With DFT-PBEsol, we obtain for a neutral missing Y atom (Va_Y) in VGaY2O7 (space group Cm, no. 8) (33-atom cell, from the pure elements) a formation enthalpy of 14.34 eV.
With DFT-r2SCAN, we obtain for Ba6KRb (space group P-6m2, no. 187) a lattice parameter along the a axis of 9.246 Å and a c of 7.662 Å.
With DFT-PBE, we obtain for CdGe3S4 (space group R3m, no. 160) (remark: doubtful: the cell and its end members may not have kept one structure) a mixing energy relative to GeS and CdS in the R3m structure of -8.284 meV per atom.
Calculations on CoPdNi (space group P3m1) with DFT-PBEsol yield a formation energy of 0.08 eV per atom.
With DFT-PBE, we obtain for the (11-20) facet of ZnMgO2 (space group P3m1, no. 156) (4.9 Å film) a conduction band minimum below the vacuum level of 2.96 eV.
Calculations on Ag4SO (space group P-43m, no. 215) with PBE+U yield a mean atomic volume of 22.2 Å^3/atom.
With DFT-r2SCAN, we obtain for a neutral H interstitial (H_i) in elemental silicon-II (32-atom cell) (remark: doubtful: the k-mesh, or the interpolation on it, may be too coarse) a density of electronic states g(E) within roughly 0.4 eV on either side of the Fermi level of 0.367 states/eV per atom.
Calculations on P substituting for Se (site 2 of 3) in NbWSe3Te (space group P3m1) (1 in 12) with r2SCAN+D3(BJ) (remark: doubtful: the average over energy may be far from the value at the Fermi level itself, and can even change the other way) yield a density of electronic states g(E) within roughly 0.4 eV on either side of the Fermi level of 0.373 states/eV per atom.